According to HSE, the (010) facet of AlAsGaSb in Pmm2 (d$_{slab}$ = 14.6 Å) has an E$_{vac}$ − E$_{VBM}$ of 5.08 eV.
According to GGA-PBEsol, SrAl2Ge2O8 in P-3 has an effective mass of electrons of 0.44 m₀.
According to PET-OMat-S (machine-learned potential), Al$_{2}$Te$_{5}$ in I4/m has a c$_{44}$ of 17.48 GPa, an isotropic Poisson ratio (VRH) of 0.073, a polycrystalline longitudinal sound velocity of 2.719 km s⁻¹, an aggregate shear-wave velocity V$_{S}$ of 1.845 km s⁻¹ and a θ$_{D}$ from the mean sound velocity of 184.3 K.
At the HSE level, $\mathrm{Si_{P}}$ (site 2 of 2) in H$_{3}$O$_{6}$P$_{2}$Rb in P$\bar{1}$ (1 of 4 replaced) shows a calculated maximum gap around the Fermi energy of 4.488 eV, a calculated gap between the highest occupied and lowest unoccupied levels of 2.200 eV, a M$_{tot}$ per cell of 1 μ_B and a highest spin moment of any atom of 0.118 μ_B.
At the HSE level, the (100) surface of EuCuGa3 in I4mm (8.4 Å film) (remark: not the ground state) shows a net spin moment of 1.46 μB per atom.
According to DFT-LDA, the (110) facet of AlNbNiRu in F$\bar{4}$3m (d$_{slab}$ = 6.4 Å) has a density of states within about 0.2 eV of the Fermi energy of 0.726 states/eV per atom.
At the r²SCAN level, Ge substituting for Al in Pt3Al in Pm-3m (1 in 8) shows a density of states within about 0.4 eV of the Fermi energy of 0.553 states/eV per atom.
At the HSE level, Cu$_{2}$GaPt$_{5}$ in Pbam shows a density of states within about 0.4 eV of the Fermi energy of 0.417 states/eV per atom.
According to HSE, $\mathrm{Va_{Ba}}^{0}$ in AuBaLaTe$_{3}$ in P2$_{1}$/m (simulation box of 24 atoms) has a calculated maximum gap around the Fermi energy of 0.832 eV and a calculated gap between the highest occupied and lowest unoccupied levels of 0.000 eV.
At the DFT-LDA level, $\mathrm{Sn_{Ga}}$ (11-fold site) in Ga$_{4}$Mg$_{7}$ in P$\bar{6}$m2 (1 of 12 replaced) (remark: doubtful: the cell isn't fully relaxed) shows a density of states within about 0.4 eV of the Fermi energy of 0.306 states/eV per atom.
According to SG4, AsCaFRh in P4/nmm has a density of states within about 0.4 eV of the Fermi energy of 0.488 states/eV per atom.
According to r²SCAN+SOC, $\mathrm{Ge_{C}}$ (next to 6 Hf) in C$_{5}$Hf$_{2}$Nb$_{2}$W in R3m (1 of 20 replaced) has a density of states within about 0.4 eV of the Fermi energy of 0.276 states/eV per atom.
At the r²SCAN level, $\mathrm{Te_{As}}$ (site 3 of 3) in AlAs$_{3}$Ga$_{2}$ in Cc (1 of 24 replaced) shows an a-axis lattice constant of 12.06 angstrom, a b-axis lattice constant of 6.954 angstrom, a c-axis lattice parameter of 7.759 angstrom, a mean distance between the dopant and its 4 nearest neighbours of 2.696 angstrom and an atomic volume change ΔΩ/Ω$_{0}$ of 1.587 %.
According to DFT-LDA, the (101) facet of Br$_{4}$Cu$_{2}$Zn in I$\bar{4}$2m (d$_{slab}$ = 10.0 Å) has an electron affinity χ of 3.69 eV.
At the BLYP level, Ta5NbC6 in P-3m1 shows a density of states within about 0.4 eV of the Fermi energy of 0.314 states/eV per atom.
According to DFT-LDA, Ni$_{3}$Pd$_{2}$PtSi$_{4}$ in Amm2 has a calculated band-gap energy of 0.00 eV.